When MgTaRuAu (F-43m) is calculated with DFT (PBEsol), the DOS near EF (about ±0.2 eV) is 0.797 states/eV per atom and the avg. Fermi velocity vF is 3.589 10⁵ m/s. When Y3AsS3 (Cm) (on the lattice of In3AsS3) is calculated with GW (G0W0 from r2SCAN), the strong-absorption onset (α = 10 μm⁻¹) is 3.089 eV, the reflectance R at λ = 589 nm is 19.23 %, the RI at 589 nm is 2.562, the extinction coefficient at 589 nm is 0.000, the RI at 193 nm is 2.052 and the extinction coefficient at 193 nm is 1.648. We ran r2SCAN meta-GGA on Rh3Ni3Ru2Al8 intermetallic (No. 123) (P4/mmm-type order, 67% pairs of dissimilar atoms) and found that its D_calc is 7.375 g/cm^3, its nearest-neighbor distance averaged over all atoms is 2.540 Å, its unit-cell edge length a is 4.152 Å and its lattice parameter c is 11.79 Å. We ran PBEsol+DMFT on Hg3Mn3S4Te2 (No. 156) (at the lattice parameters of Zn3Hg3S4Te2) and found that its theoretical VBM–CBM gap is 0.00 eV.